r2SCAN+rVV10 gives WTa<sub>3</sub>Se<sub>4</sub>Te<sub>4</sub> (space group P3m1, No. 156) a formation enthalpy of -0.52 eV/atom.